{"formula": "Zr3Se2", "sg": "I4/mmm", "xc": "LDA", "electronic density of states near the Fermi level (within about 0.4 eV) [states/eV per atom]": 0.605}
{"formula": "zirconium dialuminide (ZrAl2)", "sg": "P6/mmm", "xc": "AM05", "V/N [Å^3/atom]": 18}
{"formula": "Ti2FeIr2PtAl2", "sg": "P-4m2", "xc": "LDA", "remark": "doubtful: it includes the strain energy of another functional's geometry", "enthalpy of formation [eV per atom]": -0.9}
{"formula": "MgCd2BeTe4", "sg": "Pm", "xc": "PBEsol", "V/N [Å^3/atom]": 31}
{"formula": "AgCuZnSiTe4", "sg": "I-4", "xc": "HSE03+SOC", "electron effective mass m* [m₀]": 0.09}
{"formula": "MgCdIn4O8", "sg": "F-43m", "xc": "HSE06", "calculated band gap Eg [eV]": 3.0}
{"formula": "Ir2AgZn3", "sg": "Cmmm", "xc": "LDA", "electronic density of states near the Fermi level (within about 0.2 eV) [states/eV per atom]": 0.206}
{"formula": "Na2BeGeSe2S2", "sg": "C2", "xc": "r2SCAN", "D_calc [g/cm^3]": 3.247, "average nearest-neighbour interatomic distance [Å]": 2.334, "unit-cell parameter a [Å]": 8.991, "unit-cell parameter b [Å]": 8.795, "c-axis lattice parameter [Å]": 6.292, "conventional-cell β [degrees]": 134.0}
{"formula": "Pd2B", "sg": "P6_3/mmc", "xc": "r2SCAN", "electronic density of states near the Fermi level (within about 0.2 eV) [states/eV per atom]": 0.522}
{"formula": "ZrMoV4", "sg": "F-43m", "xc": "WC", "V/N [Å^3/atom]": 15}
{"formula": "FrInS2", "sg": "C2/c", "xc": "r2SCAN", "remark": "without LO-TO splitting", "highest optical phonon frequency at Γ [cm-1]": 343}
{"formula": "Cu2CdI4", "sg": "I-42m", "xc": "GFN1-xTB (tight binding)", "calculated lowest direct band-gap energy E_dir [eV]": 2.565}